Computed values

rubidium silver fluoride Rb₂AgF₅ (No. 123), -1.5% uniaxial strain along [100], other dimensions held; GGA-PBEsol; density of states within about 0.2 eV of the Fermi level 0.643 states/eV per atom; energy relative to the unstrained cell 0.369 meV/atom; uniaxial stress, positive in tension -0.500 GPa
cadmium tin magnesium selenide Cd₂SnMg₂Se₅ (No. 107); r2SCAN-L; density of states within about 0.2 eV of the Fermi level 0.091 states/eV per atom
intermetallic LaCu₂Ga (No. 166); HSE06 hybrid DFT; density of states within about 0.2 eV of the Fermi level 0.531 states/eV per atom; mean Fermi velocity 5.395 10⁵ m/s
intermetallic NbMnCoPt (No. 47); GAM; density of states within about 0.2 eV of the Fermi level 0.671 states/eV per atom; mean Fermi velocity 3.407 10⁵ m/s; spin polarisation near the Fermi level -83.15 %; largest spin moment on one atom 2.873 μB
L12 Pt₃Ag; SCAN (remark: doubtful); density of states within about 0.2 eV of the Fermi level 0.860 states/eV per atom
intermetallic WNi₃ (No. 194), +2.4% biaxial strain in the (11-20) plane; v2-sregTM; density of states within about 0.2 eV of the Fermi level 0.912 states/eV per atom
intermetallic Ta₃VCo₂ (No. 42), +0.5% uniaxial strain along [001]; optPBE-vdW; density of states within about 0.2 eV of the Fermi level 0.956 states/eV per atom; energy relative to the unstrained cell 0.191 meV/atom; uniaxial stress, positive in tension 0.863 GPa
D022 NbPd₃, at 2 GPa; mBEEF; density of states within about 0.2 eV of the Fermi level 0.429 states/eV per atom; mean Fermi velocity 4.829 10⁵ m/s
ZrTe (P63/mmc), on the lattice of TiTe; GGA-PBEsol; density of states within about 0.2 eV of the Fermi level 0.385 states/eV per atom; mean Fermi velocity 3.457 10⁵ m/s
tantalum gallium chloride Ta₂GaCl₆ (No. 12), -0.5% biaxial strain in the (001) plane; DFT-LDA; density of states within about 0.2 eV of the Fermi level 0.186 states/eV per atom
intermetallic Pd₂CuSn (No. 123), at 4 GPa; HSE06 hybrid DFT; density of states within about 0.2 eV of the Fermi level 0.285 states/eV per atom; mean Fermi velocity 9.371 10⁵ m/s
intermetallic Y₅CoHg₄ (No. 123), at 2 GPa; HSE03; density of states within about 0.2 eV of the Fermi level 0.556 states/eV per atom; spin polarisation near the Fermi level 0.35 %; largest spin moment on one atom 1.785 μB